Computed values

Q: What does DFT (r2SCAN) give for orthorhombic ScCm2TaO7 (space group Imma)?
A: The formation energy is -3.54 eV per atom.

Q: What does DFT (r2SCAN) give for tetragonal rubidium niobate (space group P4mm)?
A: The formation energy is -2.71 eV per atom.

Task: estimate the DFT (r2SCAN) result for tetragonal NbRu5Ga4 (space group P4/mmm).
Answer: formation energy -0.38 eV per atom

Q: What does DFT (r2SCAN) give for orthorhombic BaAlGe3 (space group Fmm2)?
A: The formation energy is -0.33 eV per atom.

Task: estimate the DFT (r2SCAN) result for monoclinic Bi2CmTiNbO9 (space group P21).
Answer: formation energy -2.62 eV per atom

Task: estimate the r2SCAN+rVV10 result for monoclinic C13H11F6N4P (space group P21/m).
Answer: formation energy -0.59 eV per atom

Q: What does DFT (r2SCAN) give for monoclinic V8C3N2 (space group C2/m)?
A: The formation energy is -0.77 eV per atom.

Q: What does r2SCAN+rVV10 give for monoclinic C16H12Cl2O3 (space group Cc)?
A: The formation energy is -0.20 eV per atom.

Task: estimate the r2SCAN+rVV10 result for tetragonal neptunium pentachloride (space group I4/m).
Answer: formation energy -1.83 eV per atom

Q: What does DFT (r2SCAN) give for cubic Ba2BiPaO6 (space group Fm-3m)?
A: The formation energy is -2.91 eV per atom.

Q: What does r2SCAN+rVV10 give for SrS2 (space group Immm)?
A: The formation energy is -1.58 eV per atom.

Task: estimate the r2SCAN+rVV10 result for tetragonal La2MgCoTe (space group P4/mmm).
Answer: formation energy -0.66 eV per atom